First-principles data

| compound | system | theory | remark | adsorption energy E_ads (negative = exothermic) [eV] |
|---|---|---|---|---|
| NMe3 adsorbed on amorphous SiO2 with 4.1 OH per nm² | associative (non-dissociative) adsorption at 0.69 nm⁻² | RPBE-D3//r2SCAN+rVV10 | the same calculation in r2SCAN+rVV10 missed its lab check; one small patch, and a learned potential made the glass; the surface is metastable, as it has a lower form; at best metastable, as a reacted form is lower in r2SCAN+rVV10 | -0.97 |